Simulation summary

Q: What does HSE06+D3(BJ) give for Br substituting for S (site 1 of 3) in In2Ga2S3Te (P3m1) (1 in 12) (remark: doubtful)?
A: The calculated widest DOS gap near the Fermi level EF is 0.809 eV.

Task: estimate the HLE16 result for TlHfS2F (P21/m).
Answer: calculated E_gap 1.78 eV

Q: What does HSE06 give for cubic Mo13Nb3 (No. 221) (remark: doubtful)?
A: The average DOS within approximately ±0.4 eV of the Fermi level is 0.359 states/eV per atom.

Task: estimate the HISS result for orthorhombic SnInNi2Co2Sb2 (No. 25).
Answer: calculated E_gap 0.00 eV